We ran r²SCAN, for the best-conducting or the mean polarisation on Ca7Sb3O2 (I4/mmm) (remark: above a zero of ε1 at 1.22 eV that is too damped to count) and found that its lowest plasmon resonance energy (max-conductivity or avg. polarization) is 9.01 eV.
When TaSe5 (tantalum selenide) (Cmcm) is calculated with r²SCAN+D4, for the best-conducting or the mean polarisation (remark: above a zero of ε1 at 2.18 eV that is too damped to count), the lowest plasmon resonance energy (max-conductivity or avg. polarization) is 19.77 eV.
We ran r²SCAN, for the best-conducting or the mean polarisation on antiperovskite Ca3AuN (remark: above a zero of ε1 at 1.94 eV that is too damped to count) and found that its lowest plasmon resonance energy (max-conductivity or avg. polarization) is 6.78 eV.
We ran r²SCAN, for the best-conducting or the mean polarisation on TiNiZn3 intermetallic (P4/nmm) (remark: above a zero of ε1 at 0.95 eV that is too damped to count) and found that its lowest plasmon resonance energy (max-conductivity or avg. polarization) is 14.16 eV.
When Cu2MnAl Heusler alloy (Fm-3m) is calculated with r²SCAN, for the best-conducting or the mean polarisation (remark: above a zero of ε1 at 2.41 eV that is too damped to count), the lowest plasmon resonance energy (max-conductivity or avg. polarization) is 15.17 eV.
We ran r²SCAN, for the best-conducting or the mean polarisation on Y2PtGe (Amm2) (remark: above a zero of ε1 at 1.58 eV that is too damped to count) and found that its lowest plasmon resonance energy (max-conductivity or avg. polarization) is 14.37 eV.
When MoN (P63/mmc) is calculated with r²SCAN, for the best-conducting or the mean polarisation (remark: above a zero of ε1 at 2.66 eV that is too damped to count), the lowest plasmon resonance energy (max-conductivity or avg. polarization) is 15.36 eV.
When HgTi3N2 (mercury titanium nitride) (P6_3/mmc) is calculated with r²SCAN, for the best-conducting or the mean polarisation (remark: above a zero of ε1 at 0.22 eV that is too damped to count), the lowest plasmon resonance energy (max-conductivity or avg. polarization) is 12.76 eV.
We ran r²SCAN+rVV10, for the best-conducting or the mean polarisation on YTh3 (C2/m) and found that its lowest plasmon resonance energy (max-conductivity or avg. polarization) is 12.10 eV.
We ran r²SCAN, for the best-conducting or the mean polarisation on eta2-CuAl (C2/m) (remark: above a zero of ε1 at 1.62 eV that is too damped to count) and found that its lowest plasmon resonance energy (max-conductivity or avg. polarization) is 16.54 eV.
We ran r²SCAN, for the best-conducting or the mean polarisation on ScRh6P4 (P-6) (remark: above a zero of ε1 at 0.91 eV that is too damped to count) and found that its lowest plasmon resonance energy (max-conductivity or avg. polarization) is 21.69 eV.
We ran r²SCAN, for the best-conducting or the mean polarisation on Mn6Fe7 intermetallic (R-3m) (remark: above a zero of ε1 at 0.50 eV that is too damped to count) and found that its lowest plasmon resonance energy (max-conductivity or avg. polarization) is 10.06 eV.